Calculated properties

[r2SCAN] α-Al₂O₃ [R3̄c], C–Cl defect pair (C_{Al}–Cl_{O}), most favourable atomic arrangement for each defect charge (remark: not checked against measurements): transition level ε(2+/+) measured from the VBM = 3.13 eV, dε(+2/+1)/dP, referenced to the VBM = -26 meV/GPa, pressure coefficient of EC − ε(+2/+1) = 75 meV/GPa
[HSE06] MgZn7Se8 [F-43m], interstitial Ru, an ordered alloy (remark: a lower state may be missing; less sure for a partly filled d or f shell; the host's gap may be too narrow; this method missed its lab check): transition level ε(2+/+) measured from the VBM = 0.96 eV, transition level ε(2+/+) measured down from the CBM = 1.53 eV, transition level ε(+/0) measured from the VBM = 1.72 eV, transition level ε(+/0) measured down from the CBM = 0.78 eV
[HISS] ordered Hf₀.₅Zr₀.₅O₂ [Pc], S-for-O substitution (S_{O}), O site, CN = 1 Hf + 2 Zr, ⟨d⟩ = 2.11 Å, M = 0 μB (q = 0) and 1 μB (q = -1), metastable geometry for q = 0 (remark: this method missed its lab check): transition level ε(0/−) measured from the VBM = 6.03 eV, transition level ε(0/−) measured down from the CBM = 0.46 eV
[rev-vdW-DF2] Co-for-Hf substitution in a freestanding 1T-phase HfSe₂ monolayer (remark: such values missed their lab check): transition level ε(−/2−) measured from the VBM = 1.49 eV, transition level ε(−/2−) measured down from the CBM = -0.92 eV, charge-state transition energy E(-1/-2) on the absolute vacuum scale = -4.21 eV
[r2SCAN] Si, Sb–Si defect pair (Sb_{Si}–Siᵢ), m = 0 μB (q = +1) and 1 μB (q = 0), metastable geometry for q = +1 and 0 (remark: this method missed its lab check): transition level ε(+/0) measured from the VBM = 0.61 eV, transition level ε(+/0) measured down from the CBM = 0.17 eV
[DD-r2SCAN] AlN, Ti–H defect pair (Ti_{Al}–Hᵢ), M_tot = 0 μ_B at q = 0, M_tot = 1 μ_B at q = -1: transition level ε(0/−) measured from the VBM = 4.54 eV, transition level ε(0/−) measured down from the CBM = 2.11 eV
[G0W0@r2SCAN + r2SCAN relaxation energies] ferroelectric LiNbO₃ [R3c], Ag-for-Nb substitution (Ag_{Nb}) (remark: less sure for a partly filled d or f shell; the host's gap is unsure; not converged with the cell's size; not checked against measurements): transition level ε(3+/0) measured from the VBM = 0.96 eV, transition level ε(3−/4−) measured from the VBM = 3.21 eV
[r2SCAN+rVV10 + spin-orbit coupling] Lu_Mo defect in a free-standing 2H-MoS₂ monolayer (remark: such values missed their lab check): transition level ε(−/2−) measured from the VBM = 1.80 eV, transition level ε(−/2−) measured down from the CBM = -0.07 eV, charge-state transition energy E(-1/-2) on the absolute vacuum scale = -4.32 eV